HSE06 predicts that the Ga(Sr) defect in Aurivillius-phase strontium bismuth tantalate (Cmc2_1, #36) has a shortest Ga–O bond length, q = +1 of 1.87 Å, an off-center displacement of Ga (charge state +1) of 0.90 Å, a shortest Ga–O bond length, q = -1 of 2.60 Å and an off-center displacement of Ga (charge state -1) of 0.07 Å.